Calculated properties

HSE06 gives V3Ca5O13 [P-6] a theoretical least direct gap of 4.03 eV.